Simulation summary

| Crystal | System | Functional | Theoretical energy band gap [eV] |
|---|---|---|---|
| TiSSe | two-dimensional crystal, keeping the SnSSe lattice | HSE06 | 1.12 |